With DFT-LDA, we obtain for a (110)-oriented surface of PdAl4Si (I4_1/amd) (6.3 Å film) a vacuum work function of 4.5 eV. With r2SCAN meta-GGA, we obtain for a neutral In self-interstitial in In4Ga3Te6Se (P-1) (28-atom cell) a density of states within about 0.4 eV of the Fermi energy of 0.391 states/eV per atom. With r2SCAN+rVV10, we obtain for the (010) surface of CoPt5 (Cmmm) (11.6 Å film) a vacuum work function of 5.5 eV. With DFT (PBEsol), we obtain for a neutral Se interstitial in Pd5Se8 (I-4m2) (26-atom cell, Pd-rich) a formation enthalpy of 0.7 eV. With DFT (PBEsol), we obtain for MgZrTiO5 (C2/m) (remark: without LO-TO splitting) an ω_max(Γ) of 752 cm-1. With DD-r2SCANH, we obtain for a neutral interstitial Li atom in GdSF (P4/nmm) (24-atom cell) (remark: doubtful) a maximum site-projected spin moment of 6.805 Bohr magnetons. With rSCAN, we obtain for a neutral P-on-Ga antisite (site 2 of 4) in Ga4Al4P5As3 (Pmm2) (32-atom cell) (remark: doubtful) a total spin magnetic moment of the cell of 0.193 Bohr magnetons and a maximum site-projected spin moment of 0.023 Bohr magnetons. Calculations on a neutral La-on-Al antisite in Ca2LaAlN (P4/mmm) (30-atom cell) with DFT-LDA yield a density of states within about 0.4 eV of the Fermi energy of 0.671 states/eV per atom. Calculations on Sc2MnGe2 (P4/mbm) with DFT (PBEsol) (remark: not the ground state) yield a cell volume per atom of 17 Å³/atom. With r2SCAN meta-GGA, we obtain for LaYIn6 (P-6m2) a density of states within about 0.4 eV of the Fermi energy of 0.366 states/eV per atom. Calculations on Ag substituting for Pb (site 1 of 2) in Pb7SnS8 (I4/mmm) (1 in 14) with PET-OMAD-S (machine-learned potential) yield a substitutional energy of 1.2 eV. With DFT (PBEsol), we obtain for ZrRhAu (I4mm) a lowest zone-centre optic mode frequency (negative when imaginary) of 117.3 cm-1. With r2SCAN+SOC, we obtain for Sn substituting for In (site 1 of 3) in In3Ga3P2Sb4 (Cm) (1 in 9) a density of states within about 0.4 eV of the Fermi energy of 0.121 states/eV per atom. Calculations on a neutral Pt-on-Pd antisite (5-fold site) in Ca2PtPd3Si4 (P-4m2) (40-atom cell) with r2SCAN+SOC yield a density of states within about 0.4 eV of the Fermi energy of 0.431 states/eV per atom. Calculations on the (110) surface of Ti4CuGa5 (P4/m) (13.1 Å film) with r2SCAN meta-GGA yield a density of states within about 0.2 eV of the Fermi energy of 0.673 states/eV per atom. With DFT (PBEsol), we obtain for Cd substituting for Ag in Ag2GaAl4 (R-3m) (1 in 8) a density of states within about 0.4 eV of the Fermi energy of 0.324 states/eV per atom. Calculations on TlFeBr3 (Pnma) with TM yield a total magnetic moment per atom of 0.8 μB/atom. Calculations on a (110)-oriented surface of AuInSn (F-43m) (4.7 Å film) with r2SCAN meta-GGA yield a vacuum work function of 4.3 eV. With r2SCAN meta-GGA, we obtain for a (100) slab of AgCu4Al2 (about 8 Å thick (on the ordered crystal's own axes), with Ni for the outermost Ag) a vacuum work function of 4.2 eV. With DFT (PBEsol), we obtain for a (100)-oriented surface of BaTeSe (Imm2) (8.7 Å film) (remark: doubtful) a vacuum work function of 4.4 eV. Calculations on Ru substituting for Fe (site 3 of 3) in Fe3PdNi4 (Pmma) (1 in 12) with DFT (PBEsol) yield a substitutional energy of 0.7 eV. With DFT (PBEsol), we obtain for a (100)-oriented surface of ordered AgGaS0.5Se1.5 (C2) (10.9 Å film) an E_vac − E_CBM of 4.8 eV. Calculations on a (010)-oriented surface of Ta3O7F (Cmmm) (16.0 Å film) with SevenNet-l3i5+D3(BJ) (machine-learned potential) yield a surface energy of 1.4 J m-2. Calculations on a (100)-oriented surface of GaAl2BN4 (I-4) (8.5 Å film) with DFT (PBEsol) (remark: doubtful: a missing or small moment may come from starting with too little spin, or none) yield a surface energy of 4.7 J m-2.